Simulation summary

compound	space group	method	volume V after geometry optimisation with a machine-learned force field [Å³/atom]	ML-potential energy of formation for structures optimised with the same potential [eV atom⁻¹]	MLIP energy above competing phases (MLIP-relaxed structures) [meV/atom]
Y₂ZrGe₂	P4/mbm	the learned potential PET-MAD, at its own relaxed structure and not DFT's	23.02	-0.847	116
LaTh₂FeSb₆	C2	the learned potential PET-OMATPES, at its own relaxed structure and not DFT's	28.45	-0.816	60
LiCo₂TeO₆	R3	the learned potential PET-OMATPES, at its own relaxed structure and not DFT's	9.98	-1.407	8
Os₂Ir₂B	P6₃/mmc	the learned potential PET-MAD, at its own relaxed structure and not DFT's	12.76	-0.075	47
KSbTeSe	R3m	the learned potential PET-MAD, at its own relaxed structure and not DFT's	32.76	-0.705	30
Cs₂NiIrO₄	Amm2	the learned potential PET-OMATPES, at its own relaxed structure and not DFT's	23.87	-1.181	44
Ta3V2N6	C2/m	the learned potential PET-OMATPES, at its own relaxed structure and not DFT's	10.42	-1.227	68
SrMnSiTe₄	I4̄	the learned potential PET-OMATPES, at its own relaxed structure and not DFT's	33.90	-0.802	22